Simulation summary

- melt-quenched amorphous InGaZnO₄ (quench rate 3 K/ps), O atom (bonded to 2 In and 1 Zn; 3.36 Å from the defect) at an O vacancy holding one H (charge +1; as H on metal; the missing O was bonded to 1 In, 1 Ga and 2 Zn; nearest metals Zn at 1.8 Å, In at 2.2 Å, Zn at 2.3 Å, Zn at 3.0 Å and Ga at 3.1 Å): r2SCAN (remark: such values missed their lab check; a learned potential made the glass) quadrupole coupling C_Q of ¹⁷O 4.35 MHz, field-gradient asymmetry η 0.47
- non-crystalline In₂O₃, O atom (neighbours In at 2.09 Å (which has 5 O), In at 2.09 Å (6 O), In at 2.11 Å (5 O)), defect-free, quenched sample 1, 1 eV broadening, energy scale calibrated to ZnO's measured peak: r2SCAN with a full core hole (remark: such values missed their lab check; a learned potential made the glass) onset of the O K-edge absorption (where the cross-section reaches 0.25 Mb) 531.07 eV, centroid of the O K-edge absorption (over 528 to 548 eV) 538.22 eV, peak energy of the O K-edge absorption (1st of 2 peaks) 533.1 eV, peak energy of the O K-edge absorption (2nd of 2 peaks) 537.8 eV
- chlorinated monoclinic HfO2(-111), with 2.3 terminal Cl and 6.9 bridging Cl per nm², surface Cl atom (bonded to 3 Hf; 1.0 Å below the surface's top heavy atom; one of 3 alike): r2SCAN on r2SCAN+rVV10 geometries Bader charge of Cl (ground state) -0.65 e, Bader charge of Cl (with the core hole, counting its charge) 0.01 e
- perovskite phase of SrTiO₃, (111) film at -3% biaxial strain, space group C2/m, pseudocubic axes a ≤ b ≤ c, single domain at 0 K and fixed strain: LDA (remark: the same calculation in r2SCAN+rVV10 missed its lab check; functionals disagree over twofold along one direction; omits the quantum motion that keeps real SrTiO3 non-polar) lowest principal static permittivity 117, middle principal static permittivity 143, highest principal static permittivity 186
- isolated Cu adatom on Ru(0001) whose top layer contains Pb at a fraction of 1/4: transition-state theory on PBEsol (remark: not checked against measurements; the added element's arrangement is assumed) rate per path of hopping in the easiest direction (25 °C) 85 s⁻¹, rate per path of hopping in the easiest direction (100 °C) 13000 s⁻¹, rate per path of hopping in the easiest direction (250 °C) 3.7e+06 s⁻¹, rate per path of hopping in the easiest direction (400 °C) 8.8e+07 s⁻¹
- Co impurity at the Σ5 (310)[001] symmetric tilt grain boundary in face-centered cubic Ir, one solute atom per 0.94 nm²: RPBE (remark: only its sign in r2SCAN was checked against measurements) Rice-Wang change in the work of separation per solute atom (negative if embrittling) (solute left where the cleavage finds it) 0.24 eV
- gaseous W(NtBu)(NMe2)⁺, singlet, cation of: (tert-butylimido)(dimethylamido)tungsten: ωB97X-D3(BJ) (remark: a ground state's spin is unsure) zero-point energy 5.731 eV
- the aqueous cleavage of the Si-N bond of Si(NH2)3-NHSi(OH)3 (a cluster model of silicon nitride) by HF with H3O⁺, 3 further explicit waters, etchant at 1 mol/L, its parts already together, associative path: LC-ωPBE-D3(BJ)/SMD//B3LYP-D4 (remark: this method missed its lab check) Gibbs energy of the eighth transition state relative to the separated reactants (Si-N breaks, 25 °C) -106.0 kJ/mol, Gibbs energy of the product complex relative to the separated reactants (25 °C) -192.4 kJ/mol
- diamond cubic Si [Fd-3m], Tc on Si's site, charge 0, spin 1/2, about D2d symmetry, nucleus: Si with 4 Si at 2.36 Å, 5.93 Å from the atom with the most spin, mean of 4 alike: DD-PBE0 on HSE06 geometries (remark: the isotropic part lacks core polarization) isotropic ²⁹Si hyperfine coupling a -1.57 MHz, axial ²⁹Si hyperfine coupling b (A∥ = a + 2b) -0.55 MHz
- bcc W(110)/fcc Ir(111) interface, listed from the bottom up, matched at 14:15 surface cells, strained by up to 1.4%, each crystal's close-packed rows turned from the last one's by 11°: LAK + Landauer transport (remark: the same calculation in r2SCAN missed its lab check; an idealized interface) specific resistance 1.60 fΩ m², mean electron reflection probability (incident from the lower W) 45.8 %, mean electron reflection probability (incident from the upper Ir) 78.9 %, Landauer conductance per area 0.3892 ×10¹⁵ S/m²
- H₃PO₄ attack on an Al(OH)₂(H₂O)-NHAl(OH)₂(H₂O) cluster representing AlN with Al–N bond rupture in aqueous medium, 3 further explicit waters, etchant at 1 mol/L, a path on which the metal first binds the new group: ωB97M-V/SMD//B3LYP-D4 (remark: this method missed its lab check; includes the metal's uptake of water; the metal may hold too few waters; forms with a further bridge, which can be much lower, were left out) Gibbs energy of the reactant complex relative to the separated reactants (25 °C) -13.4 kJ/mol, Gibbs energy of the first transition state relative to the separated reactants (Al-O forms, 25 °C) -3.8 kJ/mol, Gibbs energy of the intermediate relative to the separated reactants (with the bond whole and a new group other than water on the metal, 25 °C) -57.7 kJ/mol, Gibbs energy of the second transition state relative to the separated reactants (Al-N breaks, 25 °C) -3.1 kJ/mol, Gibbs energy of the product complex relative to the separated reactants (25 °C) -85.3 kJ/mol
- MoF₆ surface species on an MoSi₂(112) slab (tetragonal, Si-terminated): RPBE//rev-vdW-DF2 (remark: the same calculation in rev-vdW-DF2 missed its lab check on binding energies) harmonic free energy of adsorption at 10 Pa (200 °C) -0.81 eV, harmonic free energy of adsorption at 10 Pa (300 °C) -0.60 eV, harmonic free energy of adsorption at 10 Pa (400 °C) -0.38 eV
- heavily antimony-doped 3C-SiC (F-43m) with 1.56% carbon-site substitution (7.6×10²⁰ cm⁻³), periodic array of neutral dopants, at the undoped r2SCAN lattice, no spin-orbit coupling: HSE06 on r2SCAN geometries (remark: not checked against measurements) dopant scattering potential for electrons (rms matrix element times cell volume, between states 1.44 Å⁻¹ apart and 0.00 eV from the band edge) 140 eV Å³
- Al adatom on Al-terminated Cmmm Al2Ti(001), ideal cut, lowest-energy termination, with the a axis shorter than b: r2SCAN + transition-state theory with r2SCAN vibrations (remark: this method missed its lab check on pure metals' adatoms; this ideal face wouldn't be stable in equilibrium) log10 of the defect's own diffusion coefficient in cm²/s at 300 °C (across [100]) -10.3
- amorphous Al₂O₃ with 7.2 OH per 100 Å² of surface, reaction [C8H17S]* + Mo(CO)6 → [C8H17S]Mo(CO)5* + CO at a full inhibitor layer of 1-octanethiol (bound by OctSH + OH* → C8H17S* + H2O; 4.5 per nm²), 1.11 nm² cell: r2SCAN+rVV10 (remark: an unconfirmed saddle; one patch of a glass that a learned potential made; the slab has a lower form) reacting Mo-S distance at the transition state 3.18 Å, reacting Mo-C distance at the transition state 2.70 Å
- In-Ga-Zn oxide (amorphous, 1:3:2 metal atomic ratio), Ga atom (bonded to 4 O; 3.26 Å from the defect) at an O vacancy holding one H (charge +1; as H on metal; the missing O was bonded to 2 In and 1 Ga; nearest metals Ga at 1.8 Å, In at 2.1 Å, In at 2.2 Å, Ga at 3.1 Å and Ga at 3.2 Å): LAK on r2SCAN geometries (remark: such values missed their lab check; a learned potential made the glass) quadrupole coupling C_Q of ⁷¹Ga 20.8 MHz
- adsorbed CH₂CCH on Mo(321): rev-vdW-DF2 net Bader charge on the adsorbate -1.43 e, work function change on adsorption (one adsorbate per 1.11 nm²) -0.17 eV, highest harmonic wavenumber of the adsorbate 2947 cm-1
- seventh intermediate in the aqueous cleavage of the Si-N bond of Si(NHSiH3)F2-NHSiH3 (a cluster model of silicon nitride) by water (helped by H3PO4), 3 further explicit waters, etchant at 1 mol/L, associative path; at this point: adduct: ωB97M-V/SMD//B3LYP-D4 Si-N Wiberg bond order (bond to the leaving group) 0.43, intrinsic atomic orbital charge on the central Si 1.90 e, intrinsic atomic orbital charge on the leaving N -0.94 e, Si-O Wiberg bond order (new bond) 0.68
- electron-impact ion-pair formation from gas-phase LaCl₃(PH₃) giving LaCl₂(PH₃)⁺ and Cl⁻: B2GP-PLYP-D3(BJ)//ωB97X-D3(BJ) (remark: not checked against measurements) thermochemical threshold energy at 0 K 7.29 eV
- triclinic HfZrO₄ [P1̄], substitutional zinc on the zirconium site, an ordered alloy: r2SCAN (remark: this charge state isn't settled) Bader charge of the Zn atom (defect charge +2) 1.37 e, Bader charge of the Zn atom (defect charge +1) 1.39 e
- SiO2 on Si(110), Si dangling bond (backed by three Si, a centre of the Pb family) near the interface, 0.8 Å into the Si from interface 2, Fermi level at the VBM of Si, against H2 molecules: r2SCAN (remark: one site in one model; not checked against measurements) formation energy from the H-passivated site (charge +1) 1.10 eV, formation energy from the H-passivated site (charge 0) 1.04 eV, formation energy from the H-passivated site (charge -1) 1.93 eV
- amorphous In-Ga-Zn oxide (In:Ga:Zn = 2:1:3), In atom (neighbours O at 2.07, 2.10, 2.20, 2.26 and 2.31 Å; nearest metal Zn at 3.18 Å; 5.22 Å from the defect) at an O vacancy (charge +1; the missing O was bonded to 1 Ga and 3 Zn; nearest metals Ga at 1.8 Å, Zn at 1.9 Å, Zn at 2.4 Å, Zn at 2.4 Å and Zn at 3.3 Å): LAK on r2SCAN geometries (remark: a learned potential made the glass; it may ionize in a larger cell; this form is never the stable one in HSE06) net s spin on the atom (in its PAW sphere) 0.002 electrons, net p spin on the atom (in its PAW sphere) 0.001 electrons, net d spin on the atom (in its PAW sphere) 0.000 electrons
- Co at the coincidence interface between Cu(111) and bcc Ta(110), one solute atom per 0.78 nm², matched at 14:10 surface cells, rotated by 10.2°, Ta strained by 3.1% and -2.7%: PBEsol (remark: the same calculation in r2SCAN missed its lab check; an idealized interface, with no sites tried inside the Ta; the conductor would break within itself first) Rice-Wang change in the work of separation per solute atom (negative if embrittling) (solute on the Cu fracture surface) 0.55 eV
- ScCu4In [F-43m], r2SCAN structure: r2SCAN ballistic conductance per area (across the (001) plane) 0.0623 ×10¹⁵ S/m², ballistic conductance per area (across the (110) plane) 0.0653 ×10¹⁵ S/m², ballistic conductance per area (across the (111) plane) 0.0656 ×10¹⁵ S/m²
- hydrogenated amorphous silicon carbonitride (a-SiCN:H, 21 at.% H, Si₄₆N₃₂C₂₆H₂₈ cell), reaction Si-N + NH3 → Si-NH2 + H-N of one molecule with one Si-N bond, at one 1.86 Å bond picked as typical, with the attacked Si bonded to 2 N and 2 C, and the leaving N to 3 Si at angles of 117° and 128° to the bond: r2SCAN+rVV10 (remark: the glass is a bond-switching model; this glass's gap and easiest reactions may be those of defects; a higher saddle may lie on the way; counted from a lower form of the glass) zero-point correction to the transition-state energy (relative to the free gas and the empty glass) 0.13 eV
- amorphous In-Zn oxide (In:Zn = 1:3), O atom (neighbours Zn at 1.96 Å (which has 3 O), In at 2.12 Å (5 O), Zn at 2.20 Å (4 O), In at 2.24 Å (6 O); 2.62 Å from the defect) at an O vacancy (charge +1; the missing O was bonded to 4 Zn; nearest metals Zn at 1.7 Å, Zn at 2.0 Å, Zn at 2.4 Å, Zn at 2.5 Å and Zn at 3.4 Å): HSE06 on r2SCAN geometries (remark: not checked against measurements; a learned potential made the glass; this form is never the stable one in HSE06) isotropic ¹⁷O hyperfine coupling -57.9 MHz, principal ¹⁷O hyperfine value (smallest in size) -51.1 MHz, principal ¹⁷O hyperfine value (middle in size) -51.7 MHz, principal ¹⁷O hyperfine value (largest in size) -70.9 MHz
- m-ZrO₂(1̄11) hydroxylated with 4.5 bridging OH nm⁻², reaction [C2H5O]* + Hf(NMe2)4 → NMe2* + [C2H5O]Hf(NMe2)3 (Hf(NMe2)4 = tetrakis(dimethylamido)hafnium) at a full inhibitor layer of ethanol (bound by EtOH + OH* → C2H5O* + H2O; 4.5 per nm²), 1.33 nm² cell: optB88-vdW//r2SCAN+rVV10 (remark: not checked against measurements; from a constrained structure, not a true saddle) transition-state energy (relative to the separated reactants) 0.69 eV, activation barrier (from the adsorbed state) 1.54 eV
- model Ru native oxide: disordered RuO₂ overlayer on Ru(0001), 3.8 OH per nm², reaction HfCl4 → HfCl3* + Cl* at a full inhibitor layer of aniline (bound by aniline + OH* → C6H6N* + H2O; 3.8 per nm²), less one molecule per cell,, 1.57 nm² cell, gas at 10 Pa: transition-state theory on rev-vdW-DF2//r2SCAN+rVV10 (remark: not checked against measurements; an upper limit; its electronic state is in doubt; one patch of a glass that a learned potential made; with estimated vibrations) log10 of the net rate per site in s⁻¹, ignoring competing reactions (150 °C) 4.2, log10 of the net rate per site in s⁻¹, ignoring competing reactions (250 °C) 4.1, log10 of the net rate per site in s⁻¹, ignoring competing reactions (350 °C) 3.8
- a shorted capacitor of wurtzite Al0.67Sc0.33N (0001) between Pt(111) electrodes, 8 cation planes thick, ordered alloy with zigzag chains of the rarer cation, fcc Pt strained to fit the film, abrupt single-domain model, with 1/3 N removed for each outermost cation at its top interface, polarized away from the top interface: spin-polarized r2SCAN+rVV10 on geometries relaxed without spin (remark: not checked against measurements; includes any change in the interface's reconstruction) energy change from the stoichiometric interface (relative to N2 at 0 K, uncorrected) 1.31 eV per N removed
- NH3 adsorbed on Ni/Si-terminated NiSi(111): rev-vdW-DF2 (remark: this method missed its lab check on binding energies) harmonic free energy of adsorption at 10 Pa (200 °C) -0.01 eV, harmonic free energy of adsorption at 10 Pa (300 °C) 0.21 eV, harmonic free energy of adsorption at 10 Pa (400 °C) 0.43 eV
- W substituting for Al at the Σ3 (112)[1-10] symmetric tilt grain boundary in CsCl-type RhAl, one solute atom per 0.87 nm²: r2SCAN (remark: not checked against measurements) segregation energy from a substitutional site in bulk RhAl (negative if bound) (most stable site) -0.91 eV
- cubic W [Im3̄m], hop of a single Zn impurity into an adjacent W vacancy, 2.74 Å jump with fractional vector 0.5, 0.5, 0.5: RPBE + a wind-force scattering model (remark: the same calculation in r2SCAN missed its lab check; the calculated sign isn't robust; its sign is often wrong in transition metals) electron-wind coefficient K, the wind's effective charge times the resistivity (negative if pushed along the electron flow) (current along the jump) -4 μΩ cm